Compound & Case & Functional & Remark & Result \\
\hline
amorphous SiO2 with 4.1 OH per nm² & band of the bend of OH bonded to Si (mixed with the motion of the slab's own bonds; the 3rd highest in wavenumber of 3 such; one mode per cell) at the reacting site before the step O-H* + SiMe3(OEt) → O-SiMe2(OEt)* + CH4, 1.5 nm² cell & r2SCAN+rVV10 & not checked against measurements; one small patch, and a learned potential made the glass; less sure, as it couples to atoms that were held & infrared intensity (per cell, field normal to the surface) 14 km/mol \\
H/Si(100)-(2×1) at 1 ML coverage (one H on each dimerized Si) & band of the Si-H stretch of SiH bonded to three Si (the 2nd highest in wavenumber of 3 such; 2 modes per cell) at the reacting site after the step Si-H* + Ir(acac)3 → Si-Ir(acac)2* + Hacac, 1.2 nm² cell & rev-vdW-DF2 & not checked against measurements; the product may have lower forms & infrared intensity (per cell, field normal to the surface) 14 km/mol \\
adsorbate-free Al(111) & band of the Al-Cl stretch of Cl bonded to Al and Mo (2 modes per cell) at the reacting site after the step MoCl5 → MoCl4* + Cl*, 1.1 nm² cell & rev-vdW-DF2 & not checked against measurements; the product may have lower forms & infrared intensity (per cell, field normal to the surface) 4.8 km/mol \\
uncovered InP(110) & band of the rock of CH3 bonded to N (the higher in wavenumber of 2 such; one mode per cell) at the reacting site after the step SiMe3(NMe2) → SiMe3* + NMe2*, 1.5 nm² cell & DFT-PBEsol & not checked against measurements; the product may have lower forms; rough, from few k-points & infrared intensity (per cell, summed over both in-plane directions) 61 km/mol \\